crystal & symmetry & system & theory & μ$_p$ at 600 K from AMSET [cm²/(V s)] & second-best-axis μ$_p$ at 600 K computed with AMSET [cm²/(V s)] & fraction of hole scattering due to polar phonons in the pure crystal at 600 K [%] & intrinsic hole–polar-phonon scattering rate at 600 K [per ps] & AMSET carrier mobility at a p-type doping level of 10¹⁹ cm⁻³ and T = 600 K [cm²/(V s)] & p-type conductivity at p = 10¹⁹ cm⁻³ and 600 K (AMSET) [S/cm] \\
\hline
ZnIn2SnP4 & I-4 & temperature: 600, bands: hse06, carriers: holes, doping: 19 & AMSET without the carriers' screening of phonons (r²SCAN's bands fitted to HSE06's, with spin-orbit coupling) & 66 & 65 & 89 & 47.0 & 46 & 74 \\